DFT results

Ni in place of one W atom 2.2 Å below the W(110) surface was studied in r²SCAN+rVV10 on rescaled rev-vdW-DF2 geometries (remark: the same calculation in rev-vdW-DF2 missed its lab check on pure metals), where its E$_{sub}$ (Ni replacing W, vs. solid W and FM solid Ni) equals 1.15 eV and its segregation energy E$_{seg}$ with respect to the same type of site at a depth of 4.4 Å (negative if this site is favoured) equals -0.13 eV.
the surface reaction MoO$_{2}$Cl$_{2}$_ad → MoO$_{2}$Cl_ad + Cl_ad on Si-terminated MoSi$_{2}$(112) (tetragonal phase) in the presence of 12.1 coadsorbed O per nm² (surface cell area 1.24 nm²) was studied in RPBE//rev-vdW-DF2 (remark: the surface itself rearranges; an adsorbed state may be short-lived; it may split as it lands; the layer has a lower arrangement that the search missed; the saddle has no imaginary mode on a rigid slab; the layer rearranges into a higher form than its reference, and a lower one may exist; may include a further rebuilding of the surface; DFT didn't follow the whole path), where its activation barrier relative to the adsorbed reactant equals 3.14 eV.
C on Al's site in zinc-blende AlP (F-43m) (charge +1, no free-carrier scattering, 1e20 defects/cm³) was studied in r²SCAN + T-matrix and Boltzmann transport (remark: this method missed its lab check on dopants that give free carriers; the defect's scattering is probably a little low), where its phonon thermal conductivity at room temperature with mean free paths limited to 20 nm by boundary scattering equals 10.8 W/(m·K), its phonon thermal conductivity at room temperature with mean free paths limited to 100 nm by boundary scattering equals 22.6 W/(m·K) and its phonon thermal conductivity at room temperature with mean free paths limited to 1000 nm by boundary scattering equals 42.4 W/(m·K).
Cr on Si's site in diamond cubic Si (Fd-3m) (neutral, 2 unpaired electrons, 1e20 defects/cm³) was studied in r²SCAN + T-matrix and Boltzmann transport (remark: this method missed its lab check; leaves out scattering by the defect's spin or reorientation), where its κ$_{L}$ at 200 K equals 126 W/(m·K), its κ$_{L}$ at 400 K equals 65.6 W/(m·K) and its κ$_{L}$ at 600 K equals 45.5 W/(m·K).